Computed values

According to HSE06 ΔSCF on r²SCAN+rVV10 geometries, a Ti atom (in C11H19O2Ti; bonded to 2 O and 5 C, and to O of the surface) of the adsorbed product of the step O-Ti(C5Me5)(OMe)2* + H2O → O-Ti(C5Me5)(OH)(OMe)* + MeOH (earlier: Ti(C5Me5)(OMe)3 binds at O-H and loses OMe as MeOH) on hydroxylated anatase TiO2(001), with 4.7 terminal OH per nm² (coverage 0.78 per nm²) (remark: its lab check passed, but had no case like this; the real surface's full reconstruction is left out; the product may have lower forms; less sure for a transition metal in a compound) has a core-level Ti 2p3/2 binding-energy shift (relative to the substrate's own line) of -1.38 eV. At the RPBE ΔSCF on r²SCAN+rVV10 geometries level, a surface Ti atom (bonded to 5 N, and to Cl of the adsorbate; 0.1 Å below the adsorbate-free surface's top heavy atom; one of 2 alike) beside the adsorbed product of the step TiCl3* → TiCl2* + Cl* (earlier: TiCl4 dissociates at its bond to Cl) on clean (100) surface of TiN (adsorption density 0.86 nm⁻²) (remark: its lab check passed, but had no case like this; the product may have lower forms) shows a core-level Ti 2p3/2 binding-energy shift (relative to the substrate's own line) of 0.09 eV.